DFT results

At the ωB97M-V//PBE0-D3(BJ) level, the gas-phase reaction TaCl(OH)4 → TaCl(OH)3 + OH (remark: not checked against measurements) shows a bond strength as the dissociation enthalpy at T = 298 K of 461.5 kJ/mol, a free energy change ΔG for the reaction at 298 K, 1 bar of 406 kJ/mol, a free energy change ΔG for the reaction at 500 K, 1 bar of 369 kJ/mol and a free energy change ΔG for the reaction at 700 K, 1 bar of 332 kJ/mol. At the PBE0-D3(BJ) level, the gas-phase reaction Be(OtBu)2 → Be(OtBu) + OtBu (remark: not checked against measurements) shows a bond strength as the dissociation enthalpy at T = 298 K of 493.1 kJ/mol and a ΔrS(298 K, 1 bar) of 166 J/(mol K). At the PBE0-D3(BJ) level, the gas-phase reaction Ti(SiH3)(NMe2)3 → Ti(NMe2)3 + SiH3 (remark: not checked against measurements) shows a bond strength as the dissociation enthalpy at T = 298 K of 237.3 kJ/mol and a ΔrS(298 K, 1 bar) of 166 J/(mol K). According to ωB97M-V//PBE0-D3(BJ), the gas-phase reaction SnMe(OMe)3 → Sn(OMe)3 + Me has a bond strength as the dissociation enthalpy at T = 298 K of 287.1 kJ/mol, a free energy change ΔG for the reaction at 298 K, 1 bar of 238 kJ/mol, a free energy change ΔG for the reaction at 500 K, 1 bar of 204 kJ/mol and a free energy change ΔG for the reaction at 700 K, 1 bar of 171 kJ/mol. According to ωB97M-V//PBE0-D3(BJ), the gas-phase reaction AlBr3(AsH3) → AlBr3 + AsH3 (remark: this method missed its lab check) has a bond strength as the dissociation enthalpy at T = 298 K of 57.2 kJ/mol, a free energy change ΔG for the reaction at 298 K, 1 bar of 15 kJ/mol, a free energy change ΔG for the reaction at 500 K, 1 bar of -16 kJ/mol and a free energy change ΔG for the reaction at 700 K, 1 bar of -46 kJ/mol. At the r²SCAN-D4//PBE0-D3(BJ) level, the gas-phase reaction BCl(OH)2 → BCl(OH) + OH (remark: not checked against measurements) shows a bond strength as the dissociation enthalpy at T = 298 K of 590.1 kJ/mol. At the ωB97M-V//PBE0-D3(BJ) level, the gas-phase reaction WCl5(NH2Me) → WCl5 + MeNH2 (remark: this method missed its lab check; spin-orbit coupling is treated only roughly) shows a bond strength as the dissociation enthalpy at T = 298 K of 131.5 kJ/mol, a free energy change ΔG for the reaction at 298 K, 1 bar of 83 kJ/mol, a free energy change ΔG for the reaction at 500 K, 1 bar of 50 kJ/mol and a free energy change ΔG for the reaction at 700 K, 1 bar of 18 kJ/mol. According to CCSD(T)//PBE0-D3(BJ), the gas-phase reaction MoCl3(OH)2 → MoCl2(OH)2 + Cl has a bond strength as the dissociation enthalpy at T = 298 K of 236.1 kJ/mol. According to PBE0-D3(BJ), the gas-phase reaction La(SiMe3)Cl2 → LaCl2 + SiMe3 (remark: not checked against measurements) has a bond strength as the dissociation enthalpy at T = 298 K of 220.7 kJ/mol and a ΔrS(298 K, 1 bar) of 166 J/(mol K). At the PBE0-D3(BJ) level, the gas-phase reaction SiCl2(PMe3) → SiCl2 + PMe3 (remark: not checked against measurements) shows a bond strength as the dissociation enthalpy at T = 298 K of 125.2 kJ/mol and a ΔrS(298 K, 1 bar) of 157 J/(mol K). According to PBE0-D3(BJ), the gas-phase reaction TiH3 → TiH2 + H (remark: not checked against measurements) has a bond strength as the dissociation enthalpy at T = 298 K of 237.2 kJ/mol and a ΔrS(298 K, 1 bar) of 109 J/(mol K). At the ωB97M-V//PBE0-D3(BJ) level, the gas-phase reaction Mo(CO)5(SMe2) → Mo(CO)5 + Me2S (remark: this method missed its lab check) shows a bond strength as the dissociation enthalpy at T = 298 K of 130.4 kJ/mol, a free energy change ΔG for the reaction at 298 K, 1 bar of 82 kJ/mol, a free energy change ΔG for the reaction at 500 K, 1 bar of 47 kJ/mol and a free energy change ΔG for the reaction at 700 K, 1 bar of 12 kJ/mol. At the PBE0-D3(BJ) level, the gas-phase reaction Te(vinyl)2 → Te(vinyl) + vinyl (remark: not checked against measurements) shows a bond strength as the dissociation enthalpy at T = 298 K of 254.2 kJ/mol and a ΔrS(298 K, 1 bar) of 168 J/(mol K). At the r²SCAN-D4//PBE0-D3(BJ) level, the gas-phase reaction Li(dmae) → Li + dmae (dmae: 2-dimethylaminoethoxo) (remark: not checked against measurements) shows a bond strength as the dissociation enthalpy at T = 298 K of 369.3 kJ/mol. According to CCSD(T)//PBE0-D3(BJ), the gas-phase reaction Bi(OEt)3 → Bi(OEt)2 + OEt (remark: not checked against measurements) has a bond strength as the dissociation enthalpy at T = 298 K of 280.7 kJ/mol. According to CCSD(T)//PBE0-D3(BJ), the gas-phase reaction HfCpF3 → HfCpF2 + F (remark: not checked against measurements) has a bond strength as the dissociation enthalpy at T = 298 K of 656.6 kJ/mol.